Formula; Symmetry; Case; Theory; Remark; log10 of the vacancy concentration per host atom required to trap 50% of the S at 100 °C; log10 of the vacancy concentration per host atom required to trap 50% of the S at 400 °C; log10 of the vacancy concentration per host atom required to trap 50% of the S at 800 °C
cubic RuAl intermetallic; #221; sulfur trapped by the ruthenium vacancy; r²SCAN+rVV10 on rescaled r²SCAN geometries; not checked against measurements; -48.8; -27.7; -17.9
tetragonal CuAl2 intermetallic; #140; sulfur trapped by the copper vacancy; r²SCAN+rVV10 on rescaled r²SCAN geometries; not checked against measurements; -9.4; -6.0; -4.4